Calculated properties

At the DFT-HSE06 level, a boron interstitial (B_i) in monoclinic HfO2 (space group P21/c) (spin state with total moment 1 μB for defect charge -2 and 0 μB for defect charge -3, metastable form of the defect at charge -3) (remark: one charge is never the lowest (negative U); the host also self-traps holes; such values missed their lab check) shows an emission linewidth at 0 K for hole capture by the -3 charge state of 0.49 eV.